First-principles data

Within PBE+D3(BJ), MoNbSe₄ [Pmmn, No. 59] is found to have a bulk modulus of 56 GPa. Within MACE-MPA-0 (machine-learned potential), Ti₃CN₂ [Immm, No. 71] is found to have a bulk modulus of 285 GPa.